DFT results

compound & space group & system & functional & remark & result \\
\hline
(0001)-oriented α-Al2O3 with a hydroxylated surface (15.3 bridging OH sites/nm²) & - & ordered monolayer of the aminosilane C10H12F5NSi (O-H* + R-SiMe2(NMe2) → O-SiMe2R* + HNMe2, R = pentafluorophenyl), surface density 2.04 molecules per nm², 2 in each cell & rev-vdW-DF2 & not checked against measurements & average reaction energy per adsorbate (uncoated surface and gas as reference, negative = favourable) -0.50 eV; areal reaction energy ΔE/A (uncoated surface and gas as reference, ΔE < 0 favorable) -1.0 eV/nm² \\
reaction Ru(CH2CHCH2)2(cod)* → Ru(CH2CHCH2)(CH2CHCH)(cod)* + H* on Ru(0001) precovered with 10.1 H per nm² & - & 1.59 nm² cell, cod: 1,5-cyclooctadiene & harmonic transition-state theory on r2SCAN+rVV10//rev-vdW-DF2 & the same calculation in rev-vdW-DF2 missed its lab check on clean surfaces' barriers; the search may have missed a lower arrangement of the layer; the barrier may be too low, as DFT didn't follow the whole path; any barrier to entering the layer is left out; may be too fast, as any rise to the separated fragments isn't counted & log10 of the probability of reaction per impinging gas molecule at 300 °C, provided the layer does not block it 0.0 \\
migration of N interstitials along the (101) twin boundary in TiSi2 with the C54 structure & - & axes ordered a < b < c & r²SCAN & not checked against measurements & migration barrier along [010] 1.71 eV; migration barrier along [-101] 1.61 eV; migration barrier along the easiest direction, referenced to bulk 0.68 eV; migration barrier in the easiest direction minus the bulk's, plus the segregation energy 0.21 eV \\
Ge diffusion along the Σ11 [1-10] symmetric tilt boundary with a (113) boundary plane in fcc Ir & - & - & PBEsol & the same calculation in r2SCAN missed its lab check & activation enthalpy of diffusion in the [1-10] direction, including any defect formation enthalpy 2.86 eV; activation enthalpy of diffusion in the [33-2] direction, including any defect formation enthalpy 3.72 eV; activation energy difference relative to bulk diffusion, along the easiest direction -1.01 eV; Q_gb,min − Q_bulk + E_seg -1.59 eV \\
α-gallium(III) nitride & - & Fe_Ga–Sn_Ga center, charge 0, spin 2, about Cs symmetry, nucleus: N with 2 Ga at 1.92 Å, 1 Sn at 2.00 Å and 1 Fe at 2.10 Å, 2.1 Å from the atom with the most spin & HSE06 & - & isotropic ¹⁴N hfcc 4.22 MHz; ¹⁴N anisotropic hyperfine constant b (A∥ = a + 2b) 0.59 MHz; ¹⁴N nuclear quadrupole coupling constant -1.66 MHz; asymmetry parameter η 0.76; net spin within the atom's Voronoi cell 0.048 electrons; s-projected spin magnetization within the atom's PAW sphere 0.005 electrons \\
surface reaction RhCl(PF3)2_ads → Rh(PF3)2_ads + Cl_ads on Rh(111) with 5.1 × 10¹⁴ cm⁻² of preadsorbed O & - & cell cross-section 1.57 nm^2 & harmonic transition-state theory on r2SCAN+rVV10//rev-vdW-DF2 & the same calculation in rev-vdW-DF2 missed its lab check on clean surfaces' barriers; the barrier may be too high, as the path starts above the reactants' lowest state; the slab's lower magnetic state isn't used; may be too fast, as any rise to the separated fragments isn't counted & log10(k_f/s⁻¹) at 200 °C 8.0; log10(k_f/s⁻¹) at 300 °C 8.9; log10(k_f/s⁻¹) at 400 °C 9.5; log10 of the probability of reaction per impinging gas molecule at 300 °C, provided the layer does not block it 0.0 \\
Si-rich hydrogenated amorphous silicon nitride (a-SiN:H, 13 at.% H, Si52N56H16 supercell) & - & reaction Si-H + HBr → Si-Br + H2 of one molecule with one Si-H bond, for one typical 1.48 Å Si–H bond, with the attacked Si bonded to 1 H, 2 N and 1 Si, and the leaving H to 1 Si & r2SCAN on r2SCAN+rVV10 geometries & not checked against measurements; the glass is a bond-switching model; other bonds change too; the molecule is no longer intact at the start & pre-reactive complex energy relative to the separated reactants (free molecule and empty glass) 0.26 eV \\
amorphous In-Zn-O with In:Zn = 2:1 & - & In atom (bonded to 5 O at 2.07 to 2.30 Å), quenched sample no. 4, free of defects & r2SCAN with semicore states & such values missed their lab check, which had only other elements; a learned potential made the glass & ¹¹⁵In NQCC (C_Q) 120 MHz \\
OH-terminated α-cristobalite SiO2(101) with 4.9 single Si-OH groups per nm² & - & band of the O-H stretch of hydrogen-bonded OH bonded to Si (the higher in wavenumber of 2 such; one mode per cell) at the reacting site after the step O-MoCl4* + H2O → O-MoCl3(OH)* + HCl (earlier: MoCl5 binds at O-H and loses Cl as HCl), supercell cross-section 1.6 nm² & PBEsol & the product may have lower forms & average interatomic distance in the bonds that stretch 0.988 Å \\
decomposition of surface-bound SiHCl3 to surface-bound SiHCl2 and Cl on Si-terminated IrSi(011) (b < a < c) bearing an Ir precoverage of 19.1 per nm² & - & cell cross-section 1.57 nm^2 & r2SCAN+rVV10//rev-vdW-DF2 & not checked against measurements; the surface itself rearranges; it may split as it lands; an adsorbed state may be short-lived & reaction energy for separately adsorbed reactants and products -1.59 eV \\
bixbyite indium sesquioxide & - & N_O–Zn_In center, charge +3, spin 1/2, on the In site with 6 O at a mean 2.19 Å, about C1 symmetry, nucleus: In with 6 O at 2.12 to 2.31 Å, 3.39 Å from the atom with the most spin & PBEsol on HSE06 geometries & the isotropic part lacks core polarization & A_iso(¹¹⁵In) 92.4 MHz; anisotropic ¹¹⁵In hyperfine interaction constant b (A∥ = a + 2b) 5.64 MHz \\
Ge(111), with one H on each top Ge atom, after replacing 7.2 H per nm² by Cl & - & 1.25 nm² cell & r2SCAN+rVV10 & - & mean net atomic charge (Bader) of added Cl with 1 Ge neighbors -0.51 e; mean Cl-Ge bond length for added Cl bonded to 1 Ge 2.154 Å \\
monoclinic HfO2 & P21/c & Mg on Hf's site next to Sc on Hf's site, in its lowest form at each charge & DD-r2SCAN & its two charges lie on unlike sites or axes; not checked against measurements & (0/-) charge transition level above the VBM 1.38 eV; ∂(ε(0/-1) − E_VBM)/∂P -4 meV/GPa; pressure coefficient of the depth of the (0/-1) charge transition level below the conduction band edge 12 meV/GPa \\
layered hexagonal (held flat) AlN with Zn on 16.7% of the cation sites and Si on 16.7% of the cation sites & - & clamped to the wurtzite phase's (0001) plane at +2% biaxial strain, one quasi-random Al32Zn8Si8N48 cell & LDA & not checked against measurements & cell length a 3.141 Å; lattice parameter c 4.372 Å \\
Ag-for-N substitution at one site 4.3 Å below the TiN(100) surface & - & - & rev-vdW-DF2 & this method missed its lab check on pure metals & defect formation energy of substitutional Ag at N site, referenced to elemental solid Ag and gaseous NH3 minus 3/2 H2 8.11 eV \\
homogeneous gas reaction of Ru(CH2CHCHCH2)(CO)2 with N2O yielding RuO(CH2CHCHCH2)(CO)2 and N2 by transfer of an oxygen atom & - & - & transition-state theory with Eckart tunneling on PBE0-D3(BJ)//ωB97X-D3(BJ) & the same calculation in ωB97M-V missed its lab check on rates; a far lower saddle may exist & log10 of the bimolecular rate constant in cm³/(molecule·s) at 100 °C (high-pressure limit) -31.8; log10 of the bimolecular rate constant in cm³/(molecule·s) at 200 °C (high-pressure limit) -27.9; log10 of the bimolecular rate constant in cm³/(molecule·s) at 300 °C (high-pressure limit) -25.4; log10 of the bimolecular rate constant in cm³/(molecule·s) at 400 °C (high-pressure limit) -23.5 \\
bare Ag(100) & - & recoil ejection of Ag from the surface, kick along the outward normal to the Ag atom, which has 8 Ag-Ag bonds to the surface and is outermost, 1.33 nm² cell at 0 K & r2SCAN molecular dynamics & this method missed its lab check on differences between elements' cohesive energies; from the kinematics of one elastic head-on hit from behind, so not a sputtering threshold & binary-collision lower limit on the He ion energy needed for the threshold recoil 26.6 eV; binary-collision lower limit on the Ne ion energy needed for the threshold recoil 6.92 eV; binary-collision lower limit on the Ar ion energy needed for the threshold recoil 4.66 eV; binary-collision lower limit on the Kr ion energy needed for the threshold recoil 3.74 eV; binary-collision lower limit on the Xe ion energy needed for the threshold recoil 3.71 eV; knock-on threshold (incident electron energy) 157 keV \\
monoclinic zirconium oxide & P21/c & Cl_O–Ga_Zr center, charge -1, spin 1/2, on the O site with 3 Zr at a mean 2.09 Å, about C1 symmetry, nucleus: Zr with 7 O at 2.05 to 2.30 Å, 5.64 Å from the atom with the most spin & PBEsol on HSE06 geometries & not checked against measurements; this charge is never the stable one & ⁹¹Zr quadrupole coupling constant C_Q -25.3 MHz \\
amorphous In-Ga-O with In:Ga = 1:1 & - & O atom (bonded to 1 In and 2 Ga; to 3 Ga without the defect; 1.50 Å from the defect) at an O vacancy (charge +2; the missing O was bonded to 1 In and 2 Ga; nearest metals Ga at 1.7 Å, Ga at 1.8 Å, In at 2.1 Å, Ga at 2.9 Å and Ga at 3.2 Å) & r²SCAN & not checked against measurements; a learned potential made the glass; includes a lasting rearrangement of the glass; without the cell's charged background, about 0.2 eV higher per unit of positive charge; with the core hole its sign may differ & O 1s BE shift (initial state only) vs. mean O BE of the defect-free film 0.15 eV; initial-state O 1s core-level binding energy shift relative to the same atom in the defect-free structure -0.22 eV \\
amorphous oxide with a metal composition of In:Ga:Zn = 2:3:1 & - & 102 O atoms, quenched sample no. 8, free of defects & r2SCAN with semicore states & such values missed their lab check; a learned potential made the glass & mean abs(C_Q) of O-17 over all sites 4.23 MHz; mean oxygen-17 quadrupolar coupling magnitude C_Q for the 63 atoms with 3 metal nearest neighbours 5.03 MHz; mean oxygen-17 quadrupolar coupling magnitude C_Q for the 39 atoms with 4 metal nearest neighbours 2.95 MHz \\
wurtzite AlN with In on 16.7% of the cation sites and La on 16.7% of the cation sites & - & stress-free, one quasi-random Al32In8La8N48 cell, lowest unconstrained path found for polarization reversal in 48 formula units & r2SCAN+rVV10 & not checked against measurements & transition-state energy for polarization switching, relative to the initial polar state 46.4 meV per formula unit \\
a-GeO2 & - & reaction Ge-O + HCl → Ge-Cl + H-O of one molecule with one Ge-O bond, single reaction site picked for a low TS: breaking bond 1.75 Å, first shell of attacked Ge 4 O, first shell of leaving O 2 Ge, angle at leaving atom 128° & transition-state theory on r2SCAN+rVV10 & not checked against measurements; a learned potential made the glass; other bonds change too; may be several orders of magnitude too high; the highest of 2 saddles; rough, as the saddle's unstable mode wasn't resolved; a higher saddle may lie on the way; no tunnelling or back reaction & common logarithm of the rate constant in s⁻¹ at T = 25 °C, given a molecule neighboring the bond 2.8; log10 of the rate in s⁻¹, normalized per bond, at the equilibrium gas loading for 1 bar and 25 °C 2.8 \\
one Re atom on free-standing monolayer h-BN with a 21.8° tilt boundary of pentagons and heptagons, with N-N bonds & - & - & rev-vdW-DF2 on r2SCAN+rVV10 geometries & not checked against measurements; the saddle is unconfirmed; a trap on the path costs more to leave; from below, a trap on the path costs more to leave; assumes that the spin changes freely & penetration barrier from above, relative to the landing site 0.84 eV; energy barrier for penetration through the sheet from below, measured from the landing site 0.65 eV \\
aqueous Si–C hydrolysis by H2O in SiC or SiCO modeled as a Si(OH)3-CH2Si(OH)3 cluster & - & pure water, 3 explicit water molecules added, via the associative pathway & ωB97M-V/SMD//B3LYP-D4 & this method missed its lab check & electronic energy change on forming the reactant complex from the isolated reactants -51.8 kJ mol⁻¹; E_elec rel. to isolated reactants (TS1, Si-O formation, 2 × H transfer) 36.3 kJ mol⁻¹; E_elec rel. to isolated reactants (INT, adduct) 27.8 kJ mol⁻¹; electronic energy of transition state 2, where the silicon–carbon bond breaks and 3 hydrogen transfers occur, relative to infinitely separated reactants 112.7 kJ mol⁻¹; relative electronic energy of the product complex (separated reactants set to zero) -136.3 kJ mol⁻¹ \\
ZrSiO4 & I41/amd & vacancy of O next to a vacancy of O, charge -1, spin 1/2, about C2 symmetry, nucleus: O with 1 Si at 1.62 Å and 2 Zr at 2.12 to 2.32 Å, 2.32 Å from the atom with the most spin, mean of 2 alike & r2SCAN on HSE06 geometries & this charge is never the stable one; in a test radical the isotropic part was over 25% off the all-electron value & isotropic hyperfine parameter a for ¹⁷O -3.65 MHz; ¹⁷O anisotropic hfi parameter (A∥ − a)/2 -1.34 MHz \\
tantalum diboride & P6/mmm & Cl_i, P_HCl = P_H2 = 1 bar, solid solution only, compounds not considered & RPBE on rescaled r2SCAN geometries & not checked against measurements; the real crystal is probably full of vacancies, unlike this ideal one; the small cell strains the interstitial, raising its energy & common logarithm of the equilibrium Cl-to-host atom ratio in solid solution at 100 °C -167.6; common logarithm of the equilibrium Cl-to-host atom ratio in solid solution at 400 °C -95.4; common logarithm of the equilibrium Cl-to-host atom ratio in solid solution at 800 °C -61.8 \\
amorphous oxide with a metal composition of In:Ga:Zn = 1:3:6 & - & O atom (bonded to 1 Ga and 3 Zn; 3.25 Å from the defect) at an O vacancy holding one H (charge +1; as H on metal; the missing O was bonded to 4 Zn; nearest metals Zn at 1.8 Å, Zn at 2.1 Å, Zn at 2.7 Å, Zn at 2.8 Å and Ga at 3.5 Å) & HSE06 on r2SCAN geometries & such values missed their lab check; a learned potential made the glass & NQCC C_Q for ¹⁷O 1.64 MHz \\
isolated Ir adatom at the A step of stepped Os(0001) (square microfacet) & - & - & transition-state theory on r2SCAN+rVV10 & this method missed its lab check on barriers & per-path rate constant for adatom hopping on the terrace at 25 °C 0.42 s⁻¹; per-path rate constant for adatom hopping on the terrace at 100 °C 160 s⁻¹; per-path rate constant for adatom hopping on the terrace at 250 °C 140000 s⁻¹; per-path rate constant for adatom hopping on the terrace at 400 °C 6.2e+06 s⁻¹ \\
interstitial Fe near the interface of SiO2 on Si(001) (model 2) & - & 1.5 Å into the Si from interface 1, bonded to 4 O at charge +2, bonded to 6 Si at charge -2, Fermi level at the VBM of Si, against bcc Fe & HSE06 & one site in one model; includes a wider rearrangement of the stack; the defect moves or rebonds away from this site; its depth differs with its charge; a hybrid's energy for a metal is a doubtful reference; not checked against measurements & formation energy of the defect with charge q = +2 0.90 eV \\
antimony tritelluride & - & Te recoil, Bi2Te3-type, 3 Sb nearest neighbours, 140 atoms, 0 K, lattice fixed at r2SCAN+rVV10, PKA launched about 3° off [000-1], 121° away from a bonded neighbour, passing 2.2 Å from the Sb atom lying 4.8 Å ahead, one run with an 10.9 eV PKA & HSE06 on r2SCAN geometries & not checked against measurements & excess potential energy ΔE_pot over the pristine lattice at the trajectory's highest-energy snapshot 8.46 eV \\
substitutional F on the O site in amorphous Ga-Zn-O (Ga:Zn = 5:1) & - & at an O site with original Ga–O bond lengths of 1.79, 1.88 and 1.91 Å, E_F at the CBM, referenced to ½F2 and ½O2 & r²SCAN & a learned potential made the glass; not checked against measurements; one site in one model; it settled at another place or with other bonds & formation energy at charge +1 0.18 eV \\
amorphous In-Ga-Zn oxide (In:Ga:Zn = 5:1:6) & - & O atom (of a hydroxyl; neighbours In at 2.12 Å (which has 5 O), In at 2.14 Å (5 O), In at 2.63 Å (6 O); H at 0.991 Å; 0.99 Å from the defect) at interstitial H (charge +1; as a hydroxyl; nearest metals Ga at 2.6 Å, In at 2.7 Å, In at 2.8 Å, In at 2.9 Å and Zn at 3.3 Å) & HSE06 on r2SCAN geometries & such values missed their lab check; a learned potential made the glass; the sign means little, as η is near 1 & NQCC C_Q for ¹⁷O -5.67 MHz; electric field gradient asymmetry parameter 0.94 \\